Simulation summary

HSE06 on r²SCAN geometries gives 3C-SiC (space group F-43m) doped with 3.0×10²¹ cm⁻³ B occupying 6.25% of the C sites (neutral dopants arranged periodically, fixed undoped r2SCAN cell, without spin-orbit interaction) (remark: not checked against measurements) a conduction band edge shift ΔE_c on doping (lowest split level) of 0.122 eV, an unfolded spectral weight of the lowest component of the split conduction band minimum of 67 %, a shift of the second-lowest split CBM level upon doping of 0.193 eV and a fraction of conduction-band-edge spectral weight in the second lowest of the split levels of 32 %. r²SCAN+rVV10 predicts that Sc/Nb co-substituted Pca2₁ HfO2 (Sc on 6.25% of cation sites, Nb on 6.25% of cation sites) (zero stress, single Hf28Sc2Nb2O64 SQS, single domain, axis 1 ∥ long axis, axis 3 ∥ P (fluorite reference)) has an e33^clamped-ion of 0.63 C/m², an internal-strain contribution to the piezoelectric constant e33 of -2.02 C/m² and a clamped-ion elastic modulus C33 of 452 GPa. RPBE at r²SCAN's lattice predicts that a complex of a F interstitial defect and a H interstitial defect (F_i–H_i) in zinc-blende SiGe (an ordered alloy, charge 0, C3v symmetry, local vibrational mode: the highest of 5, mainly a stretch of Ge-H) (remark: rough, as the stretch pulls hard on its neighbours) has a vibrational wavenumber in the harmonic approximation using a cell with 64 sites and a single k point of 1953 cm^-1. rev-vdW-DF2//r²SCAN+rVV10 predicts that H2S adsorbed on a bare AlN(10-10) slab (coverage 1.08 per nm², reacted: split into SH (on Al) and H (on N), 1 S-H bond opened) (remark: not checked against measurements) has a reactive adsorption energy relative to the gas-phase molecule (negative = exothermic) of -2.70 eV. transition-state theory on r²SCAN+rVV10 gives HfCl4 adsorbed on Si(100)-(2×1), with one OH and one H on each dimer, and every OH on the same side of the row (1.18 nm² cell, gas at 10 Pa) (remark: not checked against measurements) a log10 of the equilibrium site occupancy (fraction of sites) by the intact molecule at 250 °C, neglecting reactions of -2.5. HISS predicts that an O vacancy in amorphous In-Ga oxide (In:Ga = 2:1) (mean over sites, Fermi level at the conduction band minimum, against ½O2) (remark: a learned potential made the glass; not checked against measurements) has an E_f (q = +2) of 3.53 eV. ωB97M-V//PBE0-D3(BJ) predicts that gaseous NiHI has a spin multiplicity of the ground state of 3. ωB97M-V/SMD//B3LYP-D4 with no outer waters gives the aqueous conversion of [Mg(C2H4NO2)(H2O)4]⁺ (octahedral, singlet, ligand bound by 1 amine N and 1 carboxyl O) to [Mg(C2H4NO2)(H2O)3]⁺ (trigonal bipyramidal, singlet, ligand bound by 1 amine N and 1 carboxyl O) (balanced by liquid water; ligand, in any protonation state: glycinate) (remark: not checked against measurements) a ΔG° at 25 °C of 13.9 kJ mol⁻¹. RPBE predicts that NiAl (space group Pm-3m) (in biaxial tension in (100), equal strains in the plane, free along its normal) (remark: not checked against measurements; in r2SCAN an instability sets in before the peak) has a theoretical biaxial strength at the first true-stress peak of 25.1 GPa and a biaxial engineering strain ε_peak corresponding to the peak stress of 24 %. r²SCAN+rVV10 gives the band of the N-H stretch of NH bonded to N and two Ru (one mode per cell) at the reacting site after the step N2H4 → NHNH2* + H* (N2H4 dissociates at a bond to H) on clean Ru(0001) surface (cell area 1.0 nm²) (remark: the product may have lower forms) an average length of the stretching bonds of 1.019 angstrom and a Cartesian force constant of the bonded pair projected onto the bond axis of 39.3 eV/Å². ωB97X-D3(BJ) predicts that gaseous Se(OH) (name: hydroxoselenium) has an ω_harm (mode 1 of 3, numbered by increasing wavenumber) of 741 cm^-1, an ω_harm (mode 2 of 3, numbered by increasing wavenumber) of 1112 cm^-1 and an ω_harm (mode 3 of 3, numbered by increasing wavenumber) of 3840 cm^-1. r²SCAN+rVV10 gives an unsupported 8-cation-layer ZrO2 (110) slab cleaved from the monoclinic P21/c phase (NH substituted for O on both faces, 3 per face per 39 Å² cell) (remark: not checked against measurements; sensitive to the arrangement of H; the k-mesh can miss a band edge) an electron affinity E_vac − E_C (bulk E_C, avg. of both faces) of 1.28 eV. r²SCAN+rVV10 gives the ligand transfer F* + SiCl4 → Cl* + SiFCl3, which hands Cl to a top Ca atom (originally bonded to 7 F) on CaF2(111) (1.52 nm² surface cell) a zero-point energy contribution to the activation energy from the adsorbed state of 0.00 eV, a zero-point vibrational energy correction to the TS energy, with separated reactants as the zero of energy of 0.03 eV, a ΔZPE_ads (before reaction) of 0.03 eV and a zero-point energy correction to the reaction energy, from separated reactants to separated products of 0.02 eV. PBEsol + Boltzmann transport with a constant mean free path predicts that YPt2Si2 (space group I4/mmm) (r2SCAN-relaxed structure) (remark: the same calculation in r2SCAN missed its lab check) has a Hall carrier density at 295 K from the absolute value of the average Hall coefficient of 5.98 ×10²² cm⁻³ and a 295 K Hall mobility per nm of MFP of 0.940 cm² V⁻¹ s⁻¹. r²SCAN predicts that cleavage along a (111) plane doped with Al at Rh sites in rhodium (space group Fm-3m) (Γ_Al = 4.0 nm⁻² (1 per 4 primitive 2D cells), cell charge q = 0, cleaved between atomic planes spaced by 2.19 Å) (remark: not checked against measurements) has a change in unrelaxed cleavage energy per Al atom with respect to the pristine crystal of -0.05 eV, a maximum traction under rigid separation of 34.3 GPa and a relative shift of the maximum traction from the pure-crystal value of -0.7 %. ωB97M-V/SMD//B3LYP-D4 with 12 explicit outer waters gives the reaction [SiO(OH)3]⁻ + C4H6O6 ⇌ [Si(C4H4O6)(OH)3]⁻ + H2O in aqueous solution (ligand, in any protonation state: L-tartrate) (remark: not checked against measurements, and ωB97M-V/SMD's mean absolute error on binding constants is 1.8 log units) a base-10 logarithm of the equilibrium constant at 25 °C of 5.8 and a standard-state reaction Gibbs free energy (25 °C) of -33.2 kJ mol⁻¹. rev-vdW-DF2//r²SCAN+rVV10 gives the reaction Hf(MeCp)2Me2 → Hf(MeCp)Me2* + MeCp* (Hf(MeCp)2Me2 = dimethylbis(methylcyclopentadienyl)hafnium) on bare Pt(111) (1.07 nm² cell) (remark: not checked against measurements; its electronic state is in doubt) a ΔE, separated reactants → adsorbed products, annealed surface of -3.32 eV. ωB97M-V/SMD//B3LYP-D4 with no outer waters predicts that aqueous [LaCl(OH)(H2O)7]⁺ (capped square antiprismatic, singlet) has an IAO partial charge of La of 1.61 e, a partial charge of the coordinated chlorine atom in the intrinsic atomic orbital basis of -0.69 e, an average H2O ligand charge (IAO) of 0.09 e, a net charge of the coordinated OH group in the intrinsic atomic orbital basis of -0.59 e and a most positive H atomic charge (IAO) of 0.426 e. r²SCAN gives an O atom (bonded to 1 In, 1 Ga and 1 Zn at 1.91 to 2.08 Å) in amorphous In-Ga-Zn-O (In:Ga:Zn = 5:1:6) (melt-quench model no. 2, without defects) (remark: such values missed their lab check; a learned potential made the glass) a nuclear quadrupole coupling constant C_Q of ¹⁷O of -3.39 MHz and an asymmetry parameter of the nuclear quadrupole interaction of 0.54. r²SCAN on r²SCAN+rVV10 geometries gives the 180° domain wall parallel to (11-20) in Al0.583Sc0.208Y0.208N (wurtzite, P6_3mc) (armchair IDB, one randomly generated alloy supercell, N = 240 sites) (remark: not checked against measurements) an E_DW of 175 mJ/m² and an average domain wall migration barrier per unit area for a one-step advance of a flat wall of 135 mJ/m². r²SCAN gives a Ga atom (bonded to 4 O; 3.61 Å from the defect) at an O vacancy (charge +2; the missing O was bonded to 1 In and 3 Zn; nearest metals Zn at 1.8 Å, Zn at 2.7 Å, In at 3.1 Å, Zn at 3.5 Å and Ga at 3.6 Å) in amorphous In-Ga-Zn-O (In:Ga:Zn = 2:1:2) (remark: such values missed their lab check; a learned potential made the glass; includes a lasting rearrangement of the glass) a ⁷¹Ga C_Q of -11.5 MHz and an asymmetry parameter of the nuclear quadrupole interaction of 0.81. r²SCAN+rVV10 gives Ni ad-cluster of 5 atoms on Al(111) (most stable configuration found, no reaction with the surface) (remark: this method missed its lab check; a larger cell may hold a lower, longer shape; rests on an intact structure that is metastable against reacting with the surface) a dissociation energy for loss of one atom as an isolated adatom of 0.90 eV. scalar-relativistic r²SCAN gives an isolated pair of neutral He and Au atoms (lowest electronic state found, relative to the separate atoms) (remark: not checked against measurements) an interatomic potential at 0.1 Å of 9630.1 eV, an interatomic potential at 0.125 Å of 6560.7 eV, an interatomic potential at 0.15 Å of 4667.1 eV, an interatomic potential at 0.2 Å of 2583.7 eV, an interatomic potential at 0.25 Å of 1582.4 eV and an interatomic potential at 0.3 Å of 1042.8 eV. optB88-vdW//rev-vdW-DF2 predicts that the reaction Al(Me-amd)(CH3)* → Al(CH3)* + Me-amd* on Al/Ir-terminated IrAl(110) (Me-amd: N,N'-dimethylacetamidinate) (remark: this method puts whole depositions too far uphill) has a reaction energy for separately adsorbed reactants and products of 0.18 eV. r²SCAN gives a Zn atom (neighbours O at 1.94, 1.97, 1.98 and 2.11 Å; nearest metal Zn at 2.80 Å; 2.64 Å from the defect) at an O vacancy (charge +2; the missing O was bonded to 2 In and 2 Zn; nearest metals In at 2.1 Å, Zn at 2.6 Å, Zn at 2.6 Å, In at 2.7 Å and Zn at 3.2 Å) in amorphous In-Zn mixed oxide with a molar In-to-Zn ratio of 1:3 (remark: not checked against measurements; a learned potential made the glass; includes a lasting rearrangement of the glass; without the cell's charged background, about 0.2 eV higher per unit of positive charge; with the core hole its sign may differ) an initial-state Zn 1s binding energy relative to the average for zinc in the defect-free film of 0.52 eV and an initial-state zinc 1s core-electron binding energy minus that of the same atom without the defect of -0.68 eV. LAK on r²SCAN geometries gives a Ga atom (bonded to 4 O; 2.39 Å from the defect) at interstitial H (charge -1; as a hydroxyl; nearest metals Ga at 2.4 Å, In at 2.8 Å, In at 3.0 Å, In at 3.1 Å and In at 3.1 Å) in amorphous In-Ga-Zn-O (In:Ga:Zn = 10:1:1) (remark: such values missed their lab check; a learned potential made the glass; metals trap two of the electrons, and in HSE06 such forms are almost never as stable as charge +1; includes a lasting rearrangement of the glass) a ⁷¹Ga C_Q of 12.2 MHz. r²SCAN+rVV10 predicts that Cl2 adsorbed on a bare GaN(10-10) slab (intact molecule, surface coverage 1.01 nm^-2) (remark: at best metastable, as a reacted form is lower in r2SCAN+rVV10) has a slab deformation energy of 0.12 eV, an E_def(adsorbate) of 0.34 eV, an interaction energy between the distorted adsorbate and distorted surface of -1.37 eV, a nonlocal dispersion component of E_ads of -0.17 eV, a zero-point vibrational energy difference upon adsorption of 0.02 eV and a highest harmonic wavenumber of the adsorbate of 355 cm^-1. r²SCAN gives a Zn atom (bonded to 4 O; 2.47 Å from the defect) at interstitial H (charge -1; as a hydroxyl; nearest metals Ga at 2.4 Å, Zn at 2.5 Å, Ga at 2.5 Å, Zn at 2.7 Å and Zn at 2.8 Å) in InGaZnO4 quenched into the amorphous state at 3 K ps⁻¹ (remark: not checked against measurements; a learned potential made the glass; it may ionize in a larger cell; metals trap two of the electrons, and in HSE06 such forms are almost never as stable as charge +1; includes a lasting rearrangement of the glass; without the cell's charged background, about 0.2 eV higher per unit of positive charge; with the core hole its sign may differ) an initial-state Zn 1s binding energy relative to the average for zinc in the defect-free film of -0.19 eV and an initial-state zinc 1s core-electron binding energy minus that of the same atom without the defect of -0.38 eV. r²SCAN on r²SCAN+rVV10 geometries predicts that a surface W atom (bonded to 10 W, and to N of the adsorbate; 0.1 Å above the adsorbate-free surface's top heavy atom; one of 4 alike) beside reacted Ta(NMe2)5 (split into C8H24N4Ta (on W) and C2H6N (on W)) on bare W(110) (coverage 0.88 per nm²) (remark: other products may be lower) has a Bader charge on W in the ground state of 0.20 e, a q_Bader(W) with the core hole (hole charge included) of -0.37 e and a spread of the W 4f7/2 initial-state shifts across like atoms (highest minus lowest) of 0.06 eV. scalar-relativistic CCSD(T) gives a free pair of neutral calcium and hafnium atoms (lowest-lying state found, central collision (b = 0), energy in the centre-of-mass frame) (remark: not checked against measurements; lacks spin-orbit coupling, which matters here) a distance of closest approach at 1 eV of 2.430 angstrom, a distance of closest approach at 3 eV of 2.085 angstrom, a distance of closest approach at 10 eV of 1.689 angstrom, a distance of closest approach at 30 eV of 1.389 angstrom and a distance of closest approach at 100 eV of 1.084 angstrom. r²SCAN+rVV10 gives the band of the O-H stretch of hydrogen-bonded OH bonded to Si (the higher in wavenumber of 2 such; one mode per cell) at the reacting site before the step O-H* + O-SiCl3* → (O)2SiCl2* + HCl (earlier: SiCl4 binds at O-H and loses Cl as HCl) on amorphous SiO2 with 4.1 OH per nm² (1.5 nm² cell) (remark: not checked against measurements; one small patch, and a learned potential made the glass) an I_IR per cell (E ⊥ surface) of 32 km/mol. harmonic transition-state theory on rev-vdW-DF2 predicts that the reaction SiCH3* → CH3* + Si* on Si-terminated TiSi(210) (axes b < c < a) (remark: this method missed its lab check on barriers) has a lg(k_fwd/s⁻¹) at 200 °C of 3.7, a lg(k_fwd/s⁻¹) at 300 °C of 5.5, a lg(k_fwd/s⁻¹) at 400 °C of 6.7 and a log₁₀(k_−1/s⁻¹), reverse step, per site with θ = 1 for each reacting adsorbate, T = 300 °C of 7.7.